- Cu(111) at a terrace loading of 1.1 Cl/nm², etch step *CuCl + *Cl → CuCl2(g) (the Cu is an adatom, and takes Cl from the terrace), 0.88 nm² supercell: r²SCAN+rVV10 (remark: the saddle may be that of another motion) interatomic Cu-Cl distance in the activated complex (bond made by the reaction) 3.32 Å, length of the shortest of 3 scissile Cu-Cl bonds in the transition-state geometry 2.34 Å, length of the longest of 3 scissile Cu-Cl bonds in the transition-state geometry 2.44 Å, lower-bound estimate of the imaginary harmonic frequency at the transition state 36 cm^-1